With optB88-vdW, we obtain for Ge2 S2 Se1 Te1 (Cm) (remark: doubtful: it includes the strain energy of another functional's geometry) an excess enthalpy over a mechanical mixture of Cm Ge2S3Se and Cm Ge2Te3Se of 17.42 meV per atom.